| crystal | functional | remark | ionic part of the static dielectric constant |
|---|---|---|---|
| amorphous In-Ga-Zn-O (In:Ga:Zn = 3:1:1) | r²SCAN | a learned potential made the glass; sensitive to soft modes | 10.1 |
| amorphous In-Ga-Sn oxide (In:Ga:Sn = 4:1:1) | r²SCAN | a learned potential made the glass; not checked against measurements; sensitive to soft modes | 11.9 |